Simulation summary

With r2SCAN+U+rVV10, we obtain for Sn₂MnRbBr₈ in #2 a main component Vzz of the EFG tensor at Rb of 2.66 ×10²¹ V/m², an EFG asymmetry (Rb) of 0.44, a magnitude of CQ(Rb) of 8.58 MHz, a highest nuclear quadrupole resonance frequency of rubidium of 4.43 MHz, a main component Vzz of the EFG tensor at Mn of -3.39 ×10²¹ V/m² and an EFG asymmetry (Mn) of 0.35.
With r2SCAN+rVV10, we obtain for C₂H₄N₁₂ in #14 a main component Vzz of the EFG tensor at C of -0.95 ×10²¹ V/m² and an EFG asymmetry (C) of 0.34.
Calculations on CoTiF6 in C2/m with r2SCAN+U yield a main component Vzz of the EFG tensor at Co of 9.00 ×10²¹ V/m², an EFG asymmetry (Co) of 0.06, a magnitude of CQ(Co) of 91.4 MHz, a highest nuclear quadrupole resonance frequency of cobalt of 19.6 MHz, a main component Vzz of the EFG tensor at Ti of 0.174 ×10²¹ V/m² and an EFG asymmetry (Ti) of 0.77.
Calculations on C10H8CdCl4N2 in P21/c with r2SCAN+rVV10 yield a main component Vzz of the EFG tensor at N of -7.28 ×10²¹ V/m², an EFG asymmetry (N) of 0.23, a magnitude of CQ(N) of 3.60 MHz, a highest nuclear quadrupole resonance frequency of nitrogen of 2.90 MHz, a main component Vzz of the EFG tensor at Cd of -5.60 ×10²¹ V/m² and an EFG asymmetry (Cd) of 0.08.
Calculations on potassium cobalt formate in #182 with r2SCAN+U yield a main component Vzz of the EFG tensor at K of 1.86 ×10²¹ V/m², an EFG asymmetry (K) of 0.00, a magnitude of CQ(K) of 2.71 MHz, a highest nuclear quadrupole resonance frequency of potassium of 1.36 MHz, a main component Vzz of the EFG tensor at Co of 9.89 ×10²¹ V/m² and an EFG asymmetry (Co) of 0.00.
Calculations on Ac₃LaCs₄Se₈ in #166 with r2SCAN+rVV10 yield a main component Vzz of the EFG tensor at La of 4.17 ×10²¹ V/m², an EFG asymmetry (La) of 0.00, a magnitude of CQ(La) of 20.8 MHz, a highest nuclear quadrupole resonance frequency of lanthanum of 4.45 MHz, a main component Vzz of the EFG tensor at Ac of 11.7 ×10²¹ V/m² and an EFG asymmetry (Ac) of 0.18.
Calculations on Pt₂AcLiGe₂ in #164 with r2SCAN yield a main component Vzz of the EFG tensor at Li of 0.05 ×10²¹ V/m², an EFG asymmetry (Li) of 0.00, a magnitude of CQ(Li) of 0.048 MHz, a highest nuclear quadrupole resonance frequency of lithium of 0.024 MHz, a main component Vzz of the EFG tensor at Ac of -16.8 ×10²¹ V/m² and an EFG asymmetry (Ac) of 0.00.
With r2SCAN+rVV10, we obtain for ThLaRb₂S₄ in #10 a main component Vzz of the EFG tensor at La of 5.55 ×10²¹ V/m², an EFG asymmetry (La) of 0.09, a magnitude of CQ(La) of 27.7 MHz, a highest nuclear quadrupole resonance frequency of lanthanum of 5.92 MHz, a main component Vzz of the EFG tensor at Th of 10.7 ×10²¹ V/m² and an EFG asymmetry (Th) of 0.25.